Simulation summary

F/Si(100)-(2×1) (two F per dimer, one on each atom), one impact of a neutral 25 eV Ar atom, incident along the normal, aimed at a point 0.1 Å from the highest Si atom, on a line that passes 0.59 Å from F 1.5 Å above the top and 0.10 Å from Si at the top, slab at 0 K, depths below the host's highest atom, negative above it | r²SCAN molecular dynamics (remark: one trajectory, not a mean) | potential energy change ΔV at 42.2 fs along the trajectory 5.18 eV | potential energy change ΔV at 61.6 fs along the trajectory 8.54 eV | potential energy change ΔV at 103.5 fs along the trajectory 12.53 eV | potential energy change ΔV at 146.3 fs along the trajectory 17.47 eV | potential energy change ΔV at 215.3 fs along the trajectory 15.12 eV | potential energy change ΔV at 247.4 fs along the trajectory 12.52 eV
clean W(100) surface, one impact of a neutral 8 eV He atom, target at 0 K, bombarded at normal incidence, line of incidence 1.18 and 1.79 Å from two W atoms in the top surface plane, depth zero at the highest host atom, negative on the vacuum side | r²SCAN molecular dynamics (remark: one trajectory, not a mean) | potential energy change ΔV at 25.3 fs along the trajectory 3.54 eV | potential energy change ΔV at 33.9 fs along the trajectory 3.45 eV | potential energy change ΔV at 38.1 fs along the trajectory 1.05 eV | potential energy change ΔV at 41.7 fs along the trajectory 0.37 eV | potential energy change ΔV at 48.7 fs along the trajectory 0.20 eV | potential energy change ΔV at 90.8 fs along the trajectory 0.41 eV
clean Pt(111) surface, one impact of a neutral 6.8 eV Xe atom, 30° off-normal incidence, aimed along a line 1.00 Å from one top-layer Pt atom and 1.90 Å from another, substrate temperature 0 K, depths relative to the highest substrate atom, negative above it | r²SCAN molecular dynamics (remark: one trajectory, not a mean) | potential energy change ΔV at 382.4 fs along the trajectory 1.08 eV